Computed values

Q: What does DFT-HSE06 give for a neutral oxygen interstitial defect ($\mathrm{O_{i}}$) in Cd$_{5}$S$_{2}$Se$_{3}$ in C2 (supercell size: 40 atoms, reference: pure elements)?
A: The formation energy is 0.26 eV.